Computed values

Compound  Space group  Functional  Remark  ΔE_mix vs. R-3m Sb2SeTe2 and R-3m Bi2SeTe2 [meV atom⁻¹]
monoclinic Bi3SbSe2Te4  Pm  r2SCAN+rVV10  doubtful: it includes the strain energy of another functional's geometry  1.853